According to r2SCAN+U, CrDyGeO5 (Pbam, #55) has a volume of 11.0 Å³ per atom.